DFT results

When layered perovskite Sr2RuO4 (I4/mmm) is calculated with r2SCAN meta-GGA (remark: the magnetic order is undecided), the max. atomic moment is 1.09 μ_B, the Js is 0.24 T, the modulus of the electron spin polarization P(EF) is 99 % and the energy of the lowest non-ferromagnetic order relative to the ferromagnetic state is 2 meV per magnetic atom.
When monoclinic SbTeSe4 (P2/m, no. 10) is calculated with the bands' velocities (r2SCAN, with PBEsol's spin-orbit correction), the plasma frequency (r2SCAN, with any SOC correction) is 2.41 eV.
We ran HSE06 hybrid DFT on CaMg2Ga2N4 (Cm) and found that its computed min. direct gap is 2.87 eV, its calculated density is 4.20 g/cm^3 and its energy relative to competing phases is 14 meV atom⁻¹.
We ran Meep, on r2SCAN on tetragonal MnCo5Ga2 (P4/mmm, no. 123) and found that its wire grid polarizer contrast ratio at 193 nm is 22.4 dB and its WGP transmission T (λ = 193 nm) is 28 %.
We ran r2SCAN meta-GGA on monoclinic BiAsO4 (bismuth arsenate) (P2_1/c, no. 14) and found that its computed bandgap is 3.92 eV.
When trigonal KCaBiCl6(11-24) (P-31c, no. 163) is calculated with r2SCAN meta-GGA, the surface energy γ is 0.22 J m-2.
We ran r2SCAN+rVV10 on hexagonal Zn2In2S5 (P6_3mc, no. 186) and found that its enthalpy of formation is -0.78 eV per atom.
We ran r2SCAN meta-GGA on tetragonal Zr8ON4 (P-4m2, no. 115) and found that its calculated density is 6.87 g/cm^3, its energy relative to competing phases is 48 meV atom⁻¹, its atomization energy per atom is 6.84 eV per atom and its density of states at the Fermi level is 0.53 per eV per atom.
We ran Boltzmann equation in r2SCAN on cubic cadmium peroxide (Pa-3, no. 205) and found that its Wigner coherence term as a fraction of the total lattice thermal conductivity at 300 K (r2SCAN, Boltzmann transport) is 3.00 %, its max-to-min anisotropy ratio of the phonon thermal conductivity at 300 K from r²SCAN BTE calculations is 1.00, its worst-direction phonon thermal conductivity kph at 300 K (Boltzmann transport, r2SCAN) is 9.78 W m-1 K-1, its r2SCAN BTE mode-averaged phonon linewidth normalized by frequency at 300 K is 1.90 % and its Tr(κL)/3 (r2SCAN, T = 300 K) is 9.8 W m-1 K-1.
When tetragonal MgPd5Te(113) (P4/mmm, no. 123) is calculated with DFT (PBEsol), the work function is 4.72 eV.
When rhombohedral Ni3Cu5 (R-3m, no. 166) is calculated with r2SCAN meta-GGA, the ωp,mid/ωp,max (principal values) is 1, the flat-surface solar absorptance is 25 %, the visible light transmittance of a film 200 nm thick is 0.00 %, the LSPR quality factor −ε′/ε″ (λ = 555 nm) is 0.87, the R at 555 nm is 68 % and the difference in %R between polarizations (λ = 555 nm) is 1 points.
We ran r2SCAN meta-GGA on Zr2Pd3Cd (P4mm) and found that its ρel-ph (T = 300 K, lowest-resistivity direction) is 26.04 uOhm cm.